{"formula": "alpha-MgH2", "sg": "P42/mnm", "case": "at 3 GPa", "xc": "r²SCAN", "remark": "doubtful", "α⊥c(300 K) [×10⁻⁶ K⁻¹]": 2.135, "Grüneisen parameter at 300 K": 0.332}